Simulation summary

r2SCAN+D3(BJ) gives H<sub>2</sub>AlBr<sub>5</sub> (P1, #1) (remark: without LO-TO splitting) a highest-frequency Γ mode without LO–TO splitting of 2416 cm-1.

LDA predicts that ordered BeSe<sub>0.25</sub>Te<sub>0.75</sub> (P-4m2, #115) (at a pressure of 6 GPa) (remark: without LO-TO splitting) has a highest-frequency Γ mode without LO–TO splitting of 615 cm-1.

r2SCAN gives Pb<sub>4</sub>CGe<sub>3</sub> (P-4m2, #115) (biaxially strained by -3% in the (001) plane) (remark: without LO-TO splitting) a highest-frequency Γ mode without LO–TO splitting of 408 cm-1.

rVV10 gives BiSb<sub>3</sub>S<sub>4</sub>Te<sub>2</sub> (Cm, #8) (uniaxial strain ∥ [010]: +1%) (remark: without LO-TO splitting) a highest-frequency Γ mode without LO–TO splitting of 235 cm-1.